Calculated properties

CuRuAl$_{2}$ in Fm-3m was studied in BEEF-vdW, where its volume equals 13.5 Å³/atom. Al$_{2}$GaNiAg$_{2}$Ti$_{3}$ in Amm2 was studied in r2SCAN+rVV10, where its volume equals 15.4 Å³/atom.